Simulation summary

Task: estimate the r2SCAN ΔSCF on r2SCAN+rVV10 geometries result for an F atom (in ClF2; bonded to Cl, and to Hf of the surface) of reacted ClF3 (split into ClF2 (on Hf and O) and F (on Hf)) on hydroxyl-covered monoclinic HfO2(001) with a bridging OH density of 7.6 × 10¹⁴ cm⁻² (coverage = 0.95/nm2) (remark: its lab check passed, but had no case like this; other products may be lower).
Answer: EB(F 1s) (adsorbate-free surface E_vac = 0, calibrated to one experimental line) 690.16 eV

Q: What does r2SCAN ΔSCF on r2SCAN+rVV10 geometries give for an F atom (bonded to W; accepting 2 H bonds from O) of intact adsorbed WF6 on β-Si3N4(0001) with 6.0 OH and 6.0 NH per nm² (coverage 0.67 per nm²) (remark: its lab check passed, but had no case like this; the surface is metastable, as it has a lower form; a bond of the surface opens)?
A: The EB(F 1s) (adsorbate-free surface E_vac = 0, calibrated to one experimental line) is 690.31 eV.